First-principles data

Calculations on hexagonal Mg₄Nb₂O₉ (space group P6₃/m, no. 176) with r2SCANh yield a computed smallest direct gap of 5.461 eV.
With HSE12s, we obtain for NpSb (space group Fm-3m) (remark: doubtful) an elastic constant C11 of 229.1 GPa, an elastic constant C12 of 133.1 GPa and an elastic constant C44 of -5.45 GPa.
Calculations on D1a MoNi₄ with rMS-RPBEl yield an energy of formation of -0.1 eV/atom.
With GFN1-xTB (tight binding), we obtain for B5PAs3Sb (space group R3m) (+2% biaxial strain in the (10-10) plane) a volume of 14 Å³/atom.
With GW (G₀W₀@PBE), we obtain for triclinic C₄Cl₄S₃ (space group P1̄, no. 2) (at 1 GPa) a computed band gap of 4.2 eV.
Calculations on Li2CaAg2As2 (space group R-3m) with WC yield a density of states within about 0.2 eV of the Fermi level of 0.103 states/eV per atom.
With PBEsol+SOC, we obtain for La2AlTe (space group R-3m) a density of states within about 0.2 eV of the Fermi level of 0.642 states/eV per atom.
With DFT-r2SCAN, we obtain for orthorhombic NbW₅Mo (space group Fmm2, no. 42) (under biaxial strain of +2.25% in the (001) plane, other dimensions fixed) a density of states within about 0.2 eV of the Fermi level of 0.403 states/eV per atom and a mean in-plane stress, positive in tension of 13.34 GPa.
With SCAN+rVV10, we obtain for tetragonal CdZn₄O₅ (space group I4/mmm, no. 139) ((001) plane strained biaxially by +1%) a computed band gap of 0.5 eV.
Calculations on Sn4GeTe5 (space group I4) with DFT-HSE06 (remark: doubtful) yield a computed band gap of 0.4 eV.
Calculations on C6H7BrO3 (space group P1) with r2SCAN+D3(BJ) yield an energy of formation of -0.3 eV/atom.
With RS-DDH, we obtain for cubic perovskite AgZnF₃ a computed smallest direct gap of 5.900 eV.
Calculations on tetragonal In₂GaPBi₂ (space group I4̄m2, no. 119) with DFT-r2SCAN yield a bulk modulus of 47 GPa.
Calculations on GeCO4 (space group I-4) with optB88-vdW yield a lowest optical phonon at the zone centre (negative if imaginary) of 200.6 cm⁻¹, an onset of strong absorption (10 per μm) of 5.072 eV, a reflectance at 589 nm of 9.294 %, a refractive index at 589 nm of 1.877, an extinction coefficient at 589 nm of 0.000 and a refractive index at 193 nm of 1.675.
With MACE-MPA-0 (machine-learned potential), we obtain for monoclinic UZr₂O₆ (space group C2/m, no. 12) a volume of 15 Å³/atom.
With DFT-r2SCAN, we obtain for tetragonal HfPt₃Zn₂ (space group P4/mmm, no. 123) (remark: doubtful: it relaxed to a cell whose proportions differ from the given one's by over 8%) a volume of 15 Å³/atom.